First-principles data

| crystal | space group | theory | remark | energy relative to the Cmmm structure [meV/atom] |
|---|---|---|---|---|
| RuFe | R3̄m | WC | not the ground state; doubtful: it includes the strain energy of another functional's geometry | -130.9 |
| CoFe | R3̄m | r2SCAN meta-GGA | doubtful: it includes the strain energy of another functional's geometry | 148.1 |